First-principles data

formula	space group	system	functional	remark	result
PH₃ adsorption on AlN(101̄0) bearing Al–OH and N–H terminations, one per top atom	-	non-dissociative adsorption, θ = 1.08 nm⁻²	RPBE-D3//r2SCAN+rVV10	not checked against measurements; the surface is metastable, as it has a lower form	adsorption energy (negative if bound) -0.27 eV
gaseous LaEt(OH)	-	name: ethyl(hydroxo)lanthanum	ωB97M-V//ωB97X-D3(BJ)	not checked against measurements	adiabatic electron affinity 0.58 eV
rhodium replacing one molybdenum atom 1.2 Å beneath the silicon-terminated (101̄1) face of hexagonal MoSi₂	-	-	BEEF-vdW on rescaled rev-vdW-DF2 geometries	the same calculation in rev-vdW-DF2 missed its lab check on pure metals	substitution energy (Rh taken from solid Rh, Mo returned to solid Mo) -0.35 eV; segregation energy (from the like site 4.6 Å deep, negative if this site is favored) -0.74 eV
polar orthorhombic (Pca21) HfO2 with Sc on 3.12% of the cation sites and H on 1.56% of the anion sites	-	stress-free, one quasi-random Hf31ScO63H cell, uniform polarization reversal with the polar and spacer layers swapping roles	HSE06 on r2SCAN+rVV10 geometries	another path to the same state is lower	calculated band gap (at the transition state) 6.3 eV
4H-carborundum	-	Ni at the Si position, 4H polytype, hexagonal silicon site, q = -2, 2 unpaired spins, without phonon-carrier scattering, defect density 1e20 cm⁻³, orientation-averaged	PBEsol (partly with r2SCAN force constants) + T-matrix and Boltzmann transport	the same calculation in r2SCAN missed its lab check on dopants that give free carriers; the defect's scattering is probably a little low; leaves out scattering by the defect's spin or reorientation; from a small supercell, whose images affect the defect strongly; the force constants are rough; sensitive to a small gap between the defect's levels	lattice thermal conductivity at 300 K (free paths limited by boundaries to 20 nm) 22.2 W/(m K); lattice thermal conductivity at 300 K (free paths limited by boundaries to 100 nm) 41.0 W/(m K); lattice thermal conductivity at 300 K (free paths limited by boundaries to 1000 nm) 54.8 W/(m K)
wurtzite gallium mononitride	P6₃mc, no. 186	vacancy on the Ga sublattice complexed with F at the N position, charge +1, Cs symmetry, atom: the defect's F, with 3 Ga as neighbours	RPBE at r2SCAN's lattice	the ground state's spin is unsure	single-atom (Einstein) wavenumber (stiffest axis, with all other atoms held) 294 cm-1
transition state of the gas-phase ligand exchange Cu(dmap)2 + AlH(CH3)2 → CuH(dmap) + Al(dmap)(CH3)2	-	doublet path, step 2 of 2; dmap: 1-dimethylamino-2-propoxide	ωB97X-D3(BJ)	-	Al-O distance (bond that the reaction forms) 1.81 Å; Al-O Mayer bond order (bond that the reaction forms) 1.15
F₂/GaAs(110), clean surface	-	coverage 0.74 per nm², reacted: split into F (on As) and F (on Ga), 1 F-F bond opened	r2SCAN+rVV10	-	shortest bond from adsorbate F to surface Ga 1.77 Å; shortest bond from adsorbate F to surface As 1.77 Å
Au at the symmetric Σ17 [001] tilt grain boundary with (530) boundary plane in bcc Mo	-	substitutional at the most compressed Mo site, one solute per 0.87 nm²	r²SCAN	this method missed its lab check	segregation energy from a substitutional site in bulk Mo (negative if bound) -0.74 eV
layered hexagonal (held flat) GaN with Be on 8.33% of the cation sites and Hf on 8.33% of the cation sites	-	stress-free, one quasi-random Ga40Be4Hf4N48 cell	PBEsol	not checked against measurements	lattice constant a 3.302 Å; lattice constant c 4.752 Å
clean (111) surface of Cu₂O	-	surface Cu atom (bonded to O, and to O of the adsorbate; 0.6 Å below the adsorbate-free surface's top heavy atom) beside intact adsorbed HCOOH, coverage = 0.81/nm2	r2SCAN on r2SCAN+rVV10 geometries	another termination may be more stable; the surface is metastable, as it has a lower form; partly dissociated, with a bond stretched by over 18%; includes a rearrangement of the slab	Bader charge of Cu (ground state) 0.58 e; Bader charge of Cu (with the core hole, counting its charge) 1.15 e
(100) HfF₄ with one additional HfF₄ unit	-	reaction HfI3* + F* + SiI4(g) → HfI4* + SiFI3(g) at the added Hf atom (originally bonded to 6 F), lateral cell area of 1.52 nm²	rev-vdW-DF2//r2SCAN+rVV10	not checked against measurements	reaction energy of the ligand's uptake 0.16 eV
amorphous Si₂N₂O terminated with 1.7 NH₂, 3.4 OH and 3.4 NH groups per nm²	-	etch step (*NH)(*O)SiF2 + HF(g) + NH3(g) → (*NH)SiF3 + *OH + NH3(g) (HF breaking the Si-O back bond, with NH3 as the proton's relay; once the site has reacted with 1 HF), at the Si initially bonded to F at 1.58 and 1.60 Å, O at 1.62 Å and N at 1.68 Å, breaking its 1.62 Å bond, 1.18 nm² cell	HSE06-D3(BJ)//r2SCAN+rVV10	not checked against measurements; a proton is already shared or passed in the adsorbed state; one patch of a glass that a learned potential made; one site of one small amorphous model; the surface is metastable, as it has a lower form	co-adsorption energy of both molecules before reaction (negative if bound) -1.49 eV
Zr (zirconium)	P6₃/mmc, no. 194	Sc substitutional	optB86b-vdW on r2SCAN geometries	not checked against measurements	solution energy (against bulk Sc) -0.15 eV
gas-phase reaction MoOCl4 + Si(OOH)(OSiH3)3 → Mo(OOSi(OSiH3)3)(OH)Cl4	-	second reactant: a molecular model of a hydroperoxide; surface modeled: silica	ωB97M-V//ωB97X-D3(BJ)	not checked against measurements; the new group bends back onto the metal, which a surface may not allow	reaction enthalpy at 298 K 28.9 kJ/mol
S added to a Ga dangling bond backed by two As and one O, near the interface between Al₂O₃ and the cation-terminated (001) face of In₀.₅Ga₀.₅As	-	In₀.₅Ga₀.₅As side, 0.4 Å from interface 1, i.e. the upper (001) face of In₀.₅Ga₀.₅As with cation termination meeting Al₂O₃	TASK	one site in one model; a metastable level in HSE06; a lower structure may be missing; the passivant also bonds to other atoms; the same calculation in HSE06 missed its lab check	transition level above valence band of In0.5Ga0.5As (+1/0) 0.59 eV